DFT results

tetragonal KAg2PS4 [I-42m, No. 121] was studied in DFT-LDA, where its elastic modulus C11 equals 92.77 GPa, its elastic modulus C12 equals 65.10 GPa, its elastic modulus C13 equals 43.48 GPa, its elastic modulus C33 equals 43.11 GPa and its elastic modulus C44 equals -13.69 GPa.